Simulation summary

crystal & space group & system & functional & result \\
\hline
In4NAs3 & P3m1 & +2% uniaxial strain along [0001] & LDA & density of states within about 0.2 eV of the Fermi level 0.121 states/eV per atom \\
PtN2 & Pa-3 & -0.8% biaxial strain in the (001) plane & LDA & energy relative to the unstrained cell 3.387 meV/atom; mean in-plane stress, positive in tension -7.663 GPa \\